Computed values

Compound & Symmetry & Functional & Minimum optical vibrational frequency [cm^-1] \\
\hline
TiMn$_2$O$_4$ & Imma & r2SCAN+U & 53 \\
MgMo2O4 & Fd-3m & r2SCAN+U & 151 \\
InGd$_2$SbO$_7$ & Imma & DFT-r2SCAN & 39 \\
Sr2CoTeO6 & P21/c & r2SCAN+U & 71 \\